Compound  Symmetry  Functional  Result
orthorhombic Cs2ZnCoO4  Fddd  r2SCAN+U  a-axis hole effective mass 4.0 m₀; c-axis hole effective mass 9.6 m₀; m_h* along b 26 m₀
rhombohedral Y3Mg2TiS8  R-3m  DFT (r2SCAN)  hole effective mass m_h* in the (001) plane 5.6 m₀; c-axis hole effective mass 7.2 m₀
glaserite-type Cs3NaMo2O8  -  DFT (r2SCAN)  hole effective mass m_h* in the (001) plane 20 m₀; c-axis hole effective mass 4.7 m₀
Cs4RbPu3O12  I4/mmm  DFT (r2SCAN)  hole effective mass m_h* in the (001) plane 8.0 m₀; c-axis hole effective mass 2.4 m₀
monoclinic Sr3(SeO3)2Cl2  C2  DFT (r2SCAN)  c-axis hole effective mass 1.6 m₀
rhombohedral Na8Si7O18  R-3m  DFT (r2SCAN)  hole effective mass m_h* in the (001) plane 6.8 m₀; c-axis hole effective mass 10 m₀
monoclinic CaBiCuS3  P21/m  DFT (r2SCAN)  m_h* along b 0.49 m₀
tetragonal As2O3  P42/n  r2SCAN+rVV10  hole effective mass m_h* in the (001) plane 3.0 m₀; c-axis hole effective mass 5.5 m₀